r²SCAN gives an O atom (neighbours Zn at 1.99 Å (which has 4 O), In at 2.17 Å (5 O), In at 2.17 Å (6 O), In at 2.22 Å (4 O); 2.69 Å from the defect) at an O vacancy holding one H (charge 0; as H on metal; the missing O was bonded to 3 In and 1 Zn; nearest metals In at 2.0 Å, In at 2.1 Å, Zn at 2.4 Å, Zn at 3.2 Å and Zn at 3.2 Å) in amorphous In-Ga-Zn oxide (In:Ga:Zn = 2:1:3) (remark: a learned potential made the glass; it may ionize in a larger cell; this form is never the stable one in HSE06) a net s spin on the atom (in its PAW sphere) of 0.010 electrons and a net p spin on the atom (in its PAW sphere) of 0.057 electrons.

ωB97M-V//ωB97X-D3(BJ) predicts that anion dissociation (IrCl(CO)⁻ → Ir(CO)⁻ + Cl, gas phase) (remark: not checked against measurements; unsure, as CCSD(T) disagrees; includes a large, rough spin-orbit shift) has a dissociation energy at 0 K of 5.76 eV.

LAK on r2SCAN geometries gives an O atom (neighbours In at 2.29 Å (which has 6 O), Zn at 2.29 Å (4 O), In at 2.29 Å (5 O), In at 2.32 Å (5 O), In at 2.34 Å (6 O); 2.82 Å from the defect) at an O vacancy (charge +1; the missing O was bonded to 2 In and 1 Ga; nearest metals In at 2.0 Å, Ga at 2.0 Å, In at 2.1 Å, Ga at 3.3 Å and Zn at 3.5 Å) in amorphous InGaZnO<sub>4</sub> quenched at 3 K/ps (remark: not checked against measurements; a learned potential made the glass; it may ionize in a larger cell; this form is never the stable one in HSE06) an isotropic ¹⁷O hyperfine coupling of -98.0 MHz, a principal ¹⁷O hyperfine value (smallest in size) of -83.0 MHz, a principal ¹⁷O hyperfine value (middle in size) of -83.0 MHz and a principal ¹⁷O hyperfine value (largest in size) of -127 MHz.

r2SCAN-D4/SMD//B3LYP-D4 gives the aqueous-phase hydrolysis of the Si-O linkage by H<sub>3</sub>O⁺ in the SiF<sub>3</sub>-OSiH<sub>3</sub> cluster representing SiO<sub>2</sub> (with 3 extra explicit water molecules and 1 M etchant, via an associative route) (remark: this method missed its lab check; probably too high, as the hydronium must stay beside the bond) a Gibbs energy of the third intermediate relative to the separated reactants (adduct, 25 °C) of 51.3 kJ/mol, a Gibbs energy of the fourth transition state relative to the separated reactants (Si-O breaks, 25 °C) of 60.6 kJ/mol and a Gibbs energy of the product complex relative to the separated reactants (25 °C) of 47.9 kJ/mol.

r2SCAN+rVV10 predicts that the polar Pca2₁ phase of HfO<sub>2</sub> with 6.25 cat.% B and compensating vacancies on 1.56% of O sites (stress-free boundary conditions, one quasirandom Hf<sub>30</sub>B<sub>2</sub>O<sub>63</sub> simulation cell, whole-cell polarization switching that swaps polar and spacer layers) has a mean travel of the anions relative to the cations of 0.442 Å and an effective charge of an anion over its travel of -1.93 e.

RPBE gives Sn on Ti's site in C54 TiSi2 in Fddd (remark: not checked against measurements) a lowest principal value of the elastic dipole (positive if it expands the crystal) of 5.8 eV, a middle principal value of the elastic dipole (positive if it expands the crystal) of 10.1 eV and a highest principal value of the elastic dipole (positive if it expands the crystal) of 15.0 eV.

r²SCAN predicts that Sb at the Σ5 (310)[001] symmetric tilt grain boundary in fcc Cu (substituting for Cu 1.1 Å from the boundary plane, one solute atom per 0.81 nm²) (remark: this method missed its lab check) has a segregation energy from a substitutional site in bulk Cu (negative if bound) of -0.61 eV.

TASK predicts that V_O + 2 H near the a-HfO<sub>2</sub>/a-InGaZn<sub>4</sub>O<sub>7</sub> interface (z = 1.8 Å into amorphous HfO<sub>2</sub>, with z = 0 at interface 1) (remark: one site in one model; one charge is only metastable; the same calculation in HSE06 missed its lab check) has a transition level above valence band of amorphous InGaZn4O7 (+2/0) of 2.52 eV.

ωB97M-V//ωB97X-D3(BJ) predicts that the gas-phase dissociation AsMe2Ph → AsMe2 + Ph (remark: not checked against measurements) has a bond dissociation energy at 0 K of 3.22 eV.

ωB97M-V/SMD//B3LYP-D4 gives the aqueous oxidation of the Ge-Ge bond of Ge(GeH3)(OH)2-GeH3 (a cluster model of germanium) by peracetic acid (3 further explicit waters, etchant at 1 mol/L, multistep oxidation) (remark: this method missed its lab check; ωB97M-V's barriers for Ge and SiGe are far above those from measured etch rates) a Gibbs energy barrier at 25 °C (largest rise from the reactants or any minimum reached first) of 116.1 kJ/mol, a log10 of the Eyring rate per bond in s⁻¹ (25 °C, 1 mol/L of etchant) of -7.6 and a log10 of the second-order Eyring rate constant per bond in L mol⁻¹ s⁻¹ (25 °C, dilute limit) of -7.6.

harmonic transition-state theory on optB88-vdW//rev-vdW-DF2 predicts that the reaction CH3N(CH3)CH2CHN(CH3)CH3* → CH3N(CH3)CH2CH* + N(CH3)2* on Si-terminated CoSi2(111) (remark: the same calculation in rev-vdW-DF2 missed its lab check on barriers) has a log10 of the forward rate constant in s⁻¹ (200 °C) of 8.4, a log10 of the forward rate constant in s⁻¹ (300 °C) of 9.3, a log10 of the forward rate constant in s⁻¹ (400 °C) of 10.0 and a log10 of the backward rate constant in s⁻¹ (300 °C, per site at unit coverages) of -0.2.

r2SCAN with HSE06 band edges predicts that an As<sub>Ca</sub> center in cubic calcium fluoride (under the most favourable growth conditions for the dopant, Δμ_As = 0 eV and Δμ_Ca = -6.66 eV relative to the elemental phases) (remark: an unsure finite-size correction; not checked against measurements) has a formation energy with Fermi level at valence band top (charge +3) of -7.01 eV, a formation energy with Fermi level at valence band top (charge -3) of 23.82 eV and a formation energy with Fermi level at valence band top (charge -4) of 31.77 eV.

PBEsol ΔSCF on HSE06 geometries predicts that a Hf atom (bonded to 6 O at 2.00 to 2.67 Å and 1 H at 2.15 Å; bonded to the added H; 1.2 Å into the monoclinic HfO2 from the interface) at an O vacancy with added 2 H (charge +2; 0.1 Å into the monoclinic HfO2 from the interface) in a stack of m-HfO<sub>2</sub>(001) on a-SiO<sub>2</sub> (remark: atoms' shifts narrowly missed their lab check; one small model of the interface; the frozen core made Hf's shifts 21% too large in test molecules) has a core-level Hf 4f binding-energy shift (relative to the mean line inside the monoclinic HfO2 without the defect) of 1.13 eV, an initial-state part of the Hf 4f shift (relative to the mean line inside the monoclinic HfO2 without the defect) of 1.07 eV and a final-state (screening) part of the Hf 4f shift (relative to the mean line inside the monoclinic HfO2 without the defect) of 0.06 eV.

r2SCAN-D4//ωB97X-D3(BJ) gives gaseous Be(OH) (name: hydroxoberyllium) (remark: not checked against measurements) a vertical ionization energy of 8.48 eV, an adiabatic ionization energy of 8.34 eV, a vertical electron affinity of 0.55 eV, an adiabatic electron affinity of 0.63 eV and an anion vertical detachment energy of 0.71 eV.

optB88-vdW//rev-vdW-DF2 gives the reaction Co(acac)3(g) + 1/2 Si2H6(g) → CoSi(s) + 9/4 CH3CHCHC(CH3)O(g) + 15/4 CO(g) + 3 H2(g) (acac: acetylacetonate) (remark: this method missed its lab check, putting depositions too far uphill) an electronic reaction energy of 5.28 eV, a reaction free energy with each gas at 1 bar (200 °C) of -1.01 eV, a reaction free energy with each gas at 1 bar (300 °C) of -2.16 eV and a reaction free energy with each gas at 1 bar (400 °C) of -3.30 eV.

r2SCAN+rVV10 gives the reaction Si-O + HF → Si-F + H-O of one molecule with one Si-O bond in glassy SiO_x at x = 1.75 (Si<sub>40</sub>O<sub>70</sub> structural model) (at one 1.65 Å bond picked for a low transition state, with the attacked Si bonded to 3 O and 1 Si, and the leaving O to 2 Si at an angle of 135° to the bond, with the molecule beside it, before it reacts) (remark: the glass is a bond-switching model) a distance from the attacked Si to the leaving O of 1.65 Å, a distance from the attacked Si to the molecule's F of 2.86 Å, a distance from the molecule's F to the transferred H of 0.96 Å and a distance from the leaving O to the transferred H of 3.94 Å.

HSE06 ΔSCF on r2SCAN geometries predicts that a nearest-neighbor F<sub>O</sub>–N<sub>O</sub> pair in monoclinic zirconium dioxide in P2<sub>1</sub>/c (charge 0, on the O site with 3 Zr at 2.05 to 2.16 Å and the O site with 4 Zr at 2.15 to 2.27 Å, atom: N with 4 Zr at 2.12 to 2.22 Å, 1 F at 2.55 Å and 3 O at 2.65 to 2.73 Å, part of the defect) (remark: such values missed their lab check) has a core-level N 1s binding-energy shift (relative to N on O's site at charge -1) of 0.33 eV.

r2SCAN+rVV10 gives one Zn atom on free-standing monolayer GaSe with one Se vacancy in the upper face (remark: this method missed its lab check; may not be converged; a lower state that displaces an atom of the sheet isn't counted) a binding energy (at its deepest site, against the free atom, positive if bound) of 1.31 eV, an energy relative to bulk Zn (at its deepest site) of 0.38 eV and an energy relative to an adatom on the pristine sheet (at its deepest site) of -1.18 eV.

ωB97M-V//r2SCAN+rVV10 gives the reaction Hf* + 4 F* + 4 CH4(g) → Hf vacancy + Hf(CH3)4(g) + 4 HF(g) at a top Hf atom (originally bonded to 6 F) on HfF<sub>4</sub>(100) (lateral cell area of 1.52 nm²) (remark: r2SCAN+rVV10 missed its lab check on which materials etch) an overall reaction energy per atom removed of 13.27 eV.

rev-vdW-DF2//r2SCAN+rVV10 gives the reaction HfI4 → HfI3* + I* at a full inhibitor layer of butylphosphonic acid (bound by BuPO3H2 → PC4H10O3* + ½ H2; 5.7 per nm²), less one molecule per cell, on bare ruthenium(0001) (lateral cell area: 1.57 nm²) (remark: not checked against measurements; from a constrained structure, not a true saddle; includes a rearrangement of the surface; the inhibitors move aside, over an unknown barrier; the reference layer relaxed to a lower form; the top may be a constrained point on the way into the layer) a transition-state energy (relative to the separated reactants) of 1.96 eV and a shift of the transition-state energy by the inhibitor (inhibited less uninhibited surface, each at its best site) of 6.89 eV.

r2SCAN ΔSCF on r2SCAN+rVV10 geometries gives a surface Hf atom (bonded to 6 O, and to O of the adsorbate; 1.1 Å below the adsorbate-free surface's top heavy atom) beside the adsorbed product of the step O-Hf(NEtMe)3* + H2O → O-Hf(NEtMe)2(OH)* + HNEtMe (earlier: Hf(NEtMe)4 binds at O-H and loses NEtMe as HNEtMe) on hydroxylated monoclinic HfO2(001), with 7.6 bridging OH per nm² (coverage 0.95 per nm²) (remark: its lab check passed, but had no case like this; the product may have lower forms; less sure for a transition metal in a compound) a core-level Hf 4f7/2 binding-energy shift (relative to the substrate's own line) of -0.10 eV, an initial-state part of the Hf 4f7/2 shift (relative to the substrate's own line) of -0.24 eV and a final-state (screening) part of the Hf 4f7/2 shift (relative to the substrate's own line) of 0.14 eV.

ωB97M-V/SMD//B3LYP-D4 with no outer waters and a literature proton hydration energy gives the acid–base equilibrium [La(HO<sub>2</sub>)(H<sub>2</sub>O)<sub>7</sub>]²⁺ ⇌ H⁺ + [La(HO<sub>2</sub>)(OH)(H<sub>2</sub>O)<sub>6</sub>]⁺ in aqueous medium (ligand, in any protonation state: peroxide) (remark: this method missed its lab check; the method's mean absolute error on like measurements is 4.1 log units) a pKa at 25 °C of 12.6 and a standard Gibbs energy of reaction at 25 °C of 71.7 kJ/mol.

r2SCAN+rVV10 predicts that Ruddlesden-Popper Ca3Hf2O7 ((001) film at -2% biaxial strain, space group Cmc21) (remark: not checked against measurements) has a strain energy relative to the stress-free cell of 150.0 meV per formula unit and a mean in-plane stress (positive if tensile) of -6.1 GPa.

r2SCAN+rVV10 predicts that the reaction BuCCH → C6H10(HO)* (in which the surface's Si-O bond parts, with what it took from the surface in brackets; BuCCH = 1-hexyne) on a-SiO<sub>2</sub> slab with 4.1 surface OH per nm² (lateral cell area: 1.45 nm²) (remark: not checked against measurements; one patch of a glass that a learned potential made; the slab has a lower form) has a reaction energy (from the separated reactants to the adsorbed products) of -0.78 eV.

PBEsol gives YCuSb2 in P4/nmm (r2SCAN structure) a product ρλ of resistivity and mean free path (constant mean free path, along a) of 14.3 ×10⁻¹⁶ Ω m², a product ρλ of resistivity and mean free path (constant mean free path, along c) of 48.5 ×10⁻¹⁶ Ω m² and a product ρλ of resistivity and mean free path (constant mean free path, from the conductivity's mean over directions) of 18.7 ×10⁻¹⁶ Ω m².

ωB97M-V//ωB97X-D3(BJ) predicts that the gas-phase dissociative ionization e⁻ + MoO2ClBr → MoOClBr + O⁺ + 2 e⁻ (remark: not checked against measurements) has a thermochemical threshold energy at 0 K of 19.51 eV.

HSE06-D3(BJ)//r2SCAN+rVV10 predicts that the reaction Si-H* + RuO4 → Si-(RuO4·H)* on Si(100)-(2×1):H with one H per dimer atom (lateral cell area: 1.18 nm²) (remark: r2SCAN+rVV10 missed its lab check on barriers; a lower path may exist) has a transition-state energy (relative to the separated reactants) of -0.22 eV.

r2SCAN+rVV10 predicts that a surface O atom (bonded to H and 3 Ti; donating an H bond to O, donating an H bond to S; 0.1 Å below the adsorbate-free surface's top heavy atom) beside reacted MeSO3H (split into CH3O3S (with no bond to the surface) and H (on O)) on TiN(111) with a complete O monolayer at the would-be N positions and 1/3 ML of H bound to O (adsorbed at a surface density of 1.08 × 10¹⁴ per cm²) (remark: an idealized termination; other products may be lower) has a bond length O-H of 1.08 Å, a shortest bond length O-Ti of 2.04 Å, a longest bond length O-Ti of 2.07 Å, a hydrogen-bond length from H to its acceptor (donated to S) of 2.22 Å and a hydrogen-bond length from H to its acceptor (donated to O) of 1.35 Å.

r²SCAN predicts that antipolar orthorhombic (Pbca) Hf<sub>0.5</sub>Zr<sub>0.5</sub>O<sub>2</sub> where Sn occupies 6.25% of the cation sites and uncompensated vacancies occupy 1.56% of the O sites (fully relaxed, single Hf<sub>15</sub>Zr<sub>15</sub>Sn<sub>2</sub>O<sub>63</sub> SQS) (remark: not checked against measurements) has a shortest edge of the pseudocubic cell of 5.018 Å, a middle edge of the pseudocubic cell of 5.092 Å and a longest edge of the pseudocubic cell of 5.255 Å.

r²SCAN gives a Si dangling bond (backed by three Si) near the interface of HfO2/nitrided SiO2 on Si(001) (0.5 Å into the Si from interface 4, the lower (001) face of Si against SiO2, Fermi level at the VBM of Si, against H2 molecules) (remark: one site in one model; not checked against measurements) a formation energy from the H-passivated site (charge 0) of 0.98 eV and a formation energy from the H-passivated site (charge -1) of 1.66 eV.

DD-RSH-CAM predicts that an Au<sub>W</sub> center in tungstenite (tungsten disulphide) in P6<sub>3</sub>/mmc (remark: spin-orbit coupling matters here, and is left out; less sure for a partly filled d or f shell; a charge may not be stable; a lower state may be missing) has a transition level above valence band (-1/-2) of 1.53 eV and a transition level below conduction band (-1/-2) of 0.09 eV.

transition-state theory on rev-vdW-DF2//r2SCAN+rVV10 (no better than guessing on published processes) gives the initial uptake of dicarbonyl(cyclopentadienyl)cobalt after the inhibitor aniline (100 Pa; a layer with a one-molecule gap in each cell wherever it stays) on Ru(0001) (bare) versus SiOCH, represented by methylated amorphous SiO<sub>2</sub> with 2.8 Si–CH<sub>3</sub> and 1.4 OH per nm² (under 10 Pa of precursor) (remark: this method missed its lab check on sticking probabilities; first steps on ideal surfaces, not a film's selectivity; one patch of a glass that a learned potential made; the slab may have a lower form; this approach missed its lab check on selectivity; uptake on Ru(0001) may be too high; uptake on SiOCH is rough) a log10 of the uptake rate on Ru(0001) over that on SiOCH (150 °C) of 18.3, a log10 of the uptake rate on Ru(0001) over that on SiOCH (250 °C) of 15.6 and a log10 of the uptake rate on Ru(0001) over that on SiOCH (350 °C) of 13.8.